tetragonal Al3Re3Ru2V2 [#99], without spin polarization
functional: r2SCAN
volumetric mass density: 11.38 g/cm3
E_coh: 6.04 eV per atom
density of states at the Fermi level: 0.59 per eV per atom

tetragonal Cs3F7Mn [#127]
functional: r2SCAN+U
volumetric mass density: 4.49 g/cm3
signed distance to the hull of all other phases (positive above): -5 meV per atom

hexagonal NOsRe3 [#187]
functional: r2SCAN
volumetric mass density: 20.14 g/cm3
signed distance to the hull of all other phases (positive above): 27 meV per atom
E_coh: 7.18 eV per atom
density of states at the Fermi level: 0.43 per eV per atom

rhombohedral AgF6V [#148]
functional: r2SCAN+U
volumetric mass density: 4.06 g/cm3
signed distance to the hull of all other phases (positive above): -51 meV per atom